Calculated properties

Formula & Symmetry & Case & Functional & Result \\
\hline
TiCrC2 & R-3m & -3.6% uniaxial strain along [0001] & r2SCAN & electronic DOS in a window of about ±0.2 eV centered on the Fermi energy 0.536 states/eV per atom; ⟨v$_F$⟩ 2.864 10⁵ m/s; total energy per atom referenced to zero strain 19.84 meV per atom; σ$_{uniaxial}$ (tensile > 0) -18.84 GPa \\
Ge1 O7 Si1 Y2 & Cm & - & r2SCAN & cell volume per atom 13.6 Å^3/atom \\
titanium disulfide & P6$_3$/mmc & - & LDA & energy relative to the Fd$\bar{3}$m phase 132.3 meV per atom \\
Ag4 S1 Te1 & R$\bar{3}$m & - & r2SCAN & cell volume per atom 22.3 Å^3/atom \\
Ba1 Na2 Si4 & Ima2 & - & PET-OMat-S (machine-learned potential) & lowest zone-center optical phonon frequency (negative if imaginary) 15.33 cm⁻¹ \\
Ga3 Zr1 & I4/mmm & - & PBEsol & electronic DOS in a window of about ±0.2 eV centered on the Fermi energy 0.276 states/eV per atom; ⟨v$_F$⟩ 7.348 10⁵ m/s; ħω_p (directional average) 5.079 eV; free-carrier plasma energy in the ab plane 5.221 eV; intraband plasma energy for polarisation parallel to the c axis 4.782 eV; orientation-averaged ρλ product 15.30 10⁻¹⁶ Ω m² \\
Ba1 Hf2 O6 Sn1 & P4/mmm & - & HSE06@PBE & calculated smallest valence-to-conduction band gap at the same k-point 4.270 eV \\
Co4 Mo1 Ti1 & P$\bar{6}$m2 & under +2.4% shear between [0001] and [1$\bar{1}$00] & EAM (force field) & total energy per atom referenced to zero strain 1.076 meV per atom; shearing stress 1.086 GPa \\